Calculated properties

cubic PdKF<sub>3</sub> in Pm-3m, No. 221; DFT-HSE06; highest magnetic moment on any atom 1.37 μB; μ_0M_s 0.00 T